Calculations on monoclinic ZrO2 [P21/c] (baddeleyite-type, a < b < c setting, β = 99°, relaxed (pure) shear on the (110)[00-1] slip system) with r²SCAN yield a stiffness of the softest long-wavelength acoustic wave (at 10.5% shear strain) of 17.0 GPa.
With r²SCAN, we obtain for hexagonal Ru [P63/mmc] (under [2-1-13] uniaxial tensile stress) (remark: past the first instability in r2SCAN) a stiffness of the softest long-wavelength acoustic wave (at 7.5% tensile strain) of 84.8 GPa and a stiffness of the softest long-wavelength acoustic wave (at 10% tensile strain) of 22.2 GPa.
With r²SCAN, we obtain for tetragonal CuAl2 [I4/mcm] (C16 crystal, shear plane (110), shear direction [001], cell otherwise free to relax) (remark: the structure may change to another form before the highest stress; past the first instability in r2SCAN) a stiffness of the softest long-wavelength acoustic wave (at 31.5% shear strain) of 8.5 GPa.
With r²SCAN, we obtain for hexagonal Ti2AlN [P63/mmc] (Mₙ₊₁AXₙ structure, (0001) plane sheared along [2-1-10], remaining stresses relaxed to zero) a stiffness of the softest long-wavelength acoustic wave (at 14% shear strain) of 28.0 GPa.
Calculations on cubic NbC [Fm-3m] ((110)[1-10] shear loading, all other σij = 0) with r²SCAN (remark: past the first instability in r2SCAN) yield a stiffness of the softest long-wavelength acoustic wave (at 10.5% shear strain) of 131.9 GPa and a stiffness of the softest long-wavelength acoustic wave (at 17.5% shear strain) of 53.4 GPa.
Calculations on TiSi2 [Fddd] (C54 structure, axes b < a < c, in compression along [100], other stresses relaxed) with r²SCAN (remark: past the first instability in r2SCAN) yield a stiffness of the softest long-wavelength acoustic wave (at 12% compressive strain) of 7.4 GPa, a stiffness of the softest long-wavelength acoustic wave (at 14% compressive strain) of -37.1 GPa and a stiffness of the softest long-wavelength acoustic wave (at 14.8% compressive strain) of -99.4 GPa.
With r²SCAN, we obtain for cubic Al3Sc [Pm-3m] (Cu₃Au-type, simple shear on the (001) plane in the [100] direction, other stress components relaxed) a stiffness of the softest long-wavelength acoustic wave (at 17.5% shear strain) of 13.1 GPa and a stiffness of the softest long-wavelength acoustic wave (at 21% shear strain) of 12.6 GPa.
Calculations on cubic BP [F-43m] (under [110] uniaxial tensile stress) with r²SCAN yield a stiffness of the softest long-wavelength acoustic wave (at 15% tensile strain) of 64.1 GPa and a stiffness of the softest long-wavelength acoustic wave (at 20% tensile strain) of 32.9 GPa.
With r²SCAN, we obtain for cubic AlP [F-43m] (under [100] uniaxial tensile stress) a stiffness of the softest long-wavelength acoustic wave (at 20% tensile strain) of 9.1 GPa, a stiffness of the softest long-wavelength acoustic wave (at 27.5% tensile strain) of 3.7 GPa and a stiffness of the softest long-wavelength acoustic wave (at 30% tensile strain) of 2.1 GPa.
With r²SCAN, we obtain for LiTaO3 [R3c] (LiNbO3-type structure, in biaxial tension in (11-20), equal strains in the plane, free along its normal) a stiffness of the softest long-wavelength acoustic wave (at 4% biaxial strain) of 46.0 GPa and a stiffness of the softest long-wavelength acoustic wave (at 6% biaxial strain) of 9.0 GPa.
Calculations on cubic BAs [F-43m] (under [210] uniaxial tensile stress) with r²SCAN yield a stiffness of the softest long-wavelength acoustic wave (at 20% tensile strain) of 25.6 GPa.
With GGA-PBEsol, we obtain for hexagonal Co [P63/mmc] ((11-22)[11-2-3] shear loading, all other σij = 0) a stiffness of the softest long-wavelength acoustic wave (at 10.5% shear strain) of 20.0 GPa.
With r²SCAN, we obtain for NbAl3 [I4/mmm] (D022 structure, in tension along [101], other stresses relaxed) a stiffness of the softest long-wavelength acoustic wave (at 15% tensile strain) of 17.4 GPa.
With r²SCAN, we obtain for hexagonal TiB2 [P6/mmm] (AlB2 structure, under uniaxial tensile stress along [10-10]) a stiffness of the softest long-wavelength acoustic wave (at 12.5% tensile strain) of 85.0 GPa.
Calculations on cubic Rh [Fm-3m] (compression ∥ [110], all other σij = 0) with r²SCAN (remark: past the first instability in r2SCAN) yield a stiffness of the softest long-wavelength acoustic wave (at 12% compressive strain) of 36.9 GPa and a stiffness of the softest long-wavelength acoustic wave (at 17.3% compressive strain) of -95.9 GPa.
Calculations on hexagonal HfB2 [P6/mmm] (AlB2 structure, under uniaxial tensile stress along [0001]) with r²SCAN yield a stiffness of the softest long-wavelength acoustic wave (at 25% tensile strain) of 60.4 GPa.
Calculations on cubic FeAl [Pm-3m] (under [110] uniaxial tensile stress) with r²SCAN (remark: a lower, probably false magnetic state was set aside; run without spin, though a magnetic state lies lower at the highest stress; past the first instability in r2SCAN) yield a stiffness of the softest long-wavelength acoustic wave (at 7.5% tensile strain) of 47.5 GPa, a stiffness of the softest long-wavelength acoustic wave (at 10% tensile strain) of 39.8 GPa, a stiffness of the softest long-wavelength acoustic wave (at 15% tensile strain) of 26.2 GPa and a stiffness of the softest long-wavelength acoustic wave (at 22.5% tensile strain) of 10.6 GPa.